Simulation summary

HSE06 ΔSCF on r2SCAN+rVV10 geometries predicts that a surface Al atom (bonded to 3 F and 3 O; 1.6 Å below the surface's top heavy atom; one of 10 alike) of fluorinated α-Al2O3(1-102), with 8.2 terminal F and 8.2 bridging F per nm² (remark: its lab check passed, but had no case like this; the surface is metastable, as it has a lower form; its calibration, in a metal, may not carry over) has a core-level Al 2p3/2 binding energy (from the vacuum level, calibrated to one measured line) of 84.60 eV.